First-principles data

Crystal & Symmetry & Case & Functional & Remark & Specific surface energy [J/m²] \\
\hline
tetragonal Sn₂Au₂Sr(100) surface & P4/nmm & 9.3 Å thick & GGA-PBEsol & - & 0.71 \\
MgSc3Ru2 & P4/mmm & (110) surface, 9.1 Å film & PET-MAD-S 1.6 (machine-learned potential) & - & 1.69 \\
LaAg3Sb2 & P-3m1 & (10-10) surface, 12.0 Å film & HSE06 hybrid DFT & doubtful: it includes the strain energy of another functional's geometry & 0.76 \\
tetragonal Al₄CuRh₅(110) surface & P4/mmm & 6.3 Å thick & GGA-PBEsol & - & 2.24 \\
Y3PtZn3Si2 & P-62m & (10-10) surface, 17.6 Å film & PET-OMAD-S (machine-learned potential) & - & 1.46 \\
orthorhombic Al₃Ca₂(100) surface & Fdd2 & 7.6 Å thick & DFT-LDA & doubtful: it includes the strain energy of another functional's geometry & 0.94 \\
SrN & C2/m & (110) surface, 9.0 Å film & HSE06 hybrid DFT & doubtful: it includes the strain energy of another functional's geometry & 0.73 \\
cubic PdPtZrSc(110) surface & F4̄3m & 9.3 Å thick & r2SCAN+SOC & doubtful: it includes the strain energy of another functional's geometry & 1.31 \\
orthorhombic InBiS₃(001) surface & Pnma & 13.0 Å thick & GGA-PBEsol & - & 0.15 \\
hexagonal PbSe(112̄0) surface & P6₃/mmc & 8.4 Å thick & sX-LDA & doubtful: it includes the strain energy of another functional's geometry & 0.40 \\
Cd5STe4 & Imm2 & (100) surface, 6.7 Å film & WC & doubtful: it includes the strain energy of another functional's geometry & 0.37 \\
orthorhombic Ag₃AuLa₃(100) surface & Imm2 & 9.3 Å thick & MACE-MPA-0 (machine-learned potential) & - & 0.77 \\
cubic IrFr₃F₆(110) surface & Fm3̄m & 6.8 Å thick & GGA-PBEsol & doubtful: the cells may differ in a second way, such as a distortion that only some of them made, so their differences needn't come from the stated change & 0.16 \\
monoclinic LaCa₂SbO₆(001) surface & P2₁/c & 8.2 Å thick & r2SCAN+D4 & doubtful: the cells may differ in a second way, such as a distortion that only some of them made, so their differences needn't come from the stated change & 1.34 \\
orthorhombic Ti₂ZrSiO₈(100) surface & Cmmm & 9.5 Å thick & HISS & doubtful: it includes the strain energy of another functional's geometry & 1.20 \\
rhombohedral In₂Au₄Sb(0001) surface & R3̄m & 13.2 Å thick & GGA-PBEsol & - & 1.08 \\
L12 Pd₃Y(111) surface & Pm3̄m & 9.4 Å thick & r2SCAN+SOC & - & 1.51 \\
La3IrSn3Ge2 & P-62m & (10-10) surface, 19.8 Å film & GGA-PBEsol & doubtful: the cells may differ in a second way, such as a distortion that only some of them made, so their differences needn't come from the stated change & 0.70 \\
monoclinic GaMg₂Ge(010) surface & P2₁/m & 4.0 Å thick & SOGGA & doubtful: it includes the strain energy of another functional's geometry & 0.80 \\
HfAgZn & P-62m & (10-10) surface, 20.1 Å film & BEEF-vdW & doubtful: it includes the strain energy of another functional's geometry & 1.42 \\
rhombohedral Cu₂NiCo(112̄0) surface & R3m & 6.2 Å thick & HISS & doubtful: it includes the strain energy of another functional's geometry & 1.44 \\
tetragonal HgTl₂GeTe₄(100) surface & I4̄2m & 8.3 Å thick & HSE06 hybrid DFT & - & 0.11 \\
scheelite-type MoCaO₄(101) surface & - & 14.2 Å thick & r2SCAN meta-GGA & - & 0.67 \\
monoclinic SbAlTe₃(010) surface & P2₁/m & 8.1 Å thick & DFT-LDA & doubtful: it includes the strain energy of another functional's geometry & 0.18 \\
tetragonal AlAg₂(101) surface & P4/nmm & 11.1 Å thick & PET-OMAD-S (machine-learned potential) & - & 1.11 \\
rhombohedral Sn₂Pd₃Sc₂(112̄0) surface & R3m & 11.3 Å thick & SOGGA & doubtful: it includes the strain energy of another functional's geometry & 1.41 \\
Ti3Ni & Cmcm & (001) surface, 8.2 Å film & SevenNet-l3i5 (machine-learned potential) & - & 1.19 \\
ScAu8Ga2 & C2/m & (001) surface, 19.4 Å film & HISS & doubtful: it includes the strain energy of another functional's geometry & 0.86 \\
rocksalt NpSe(001) surface & - & 11.4 Å thick & r2SCAN meta-GGA & doubtful: the cells may be in different spin or electronic states, so their differences needn't come from the stated change & 0.35 \\
Fe3Ir8 & C2/m & (100) surface, 4.1 Å film & HSE06 hybrid DFT & doubtful: it includes the strain energy of another functional's geometry & 3.07 \\
rhombohedral Pt₃Ba(112̄0) surface & R3̄m & 4.5 Å thick & HSE06 hybrid DFT & doubtful: it includes the strain energy of another functional's geometry & 1.33 \\
LaRhGa & P63/mmc & (11-20) surface, 4.4 Å film & PET-OMAD-S (machine-learned potential) & - & 1.00 \\